- Cd4Zn4S7Se (P3m1): GGA-PBEsol enthalpy of formation -0.69 eV atom⁻¹
- BAl3P3Sb (Pmm2): AM05 average volume per atom 19.9 Å³ per atom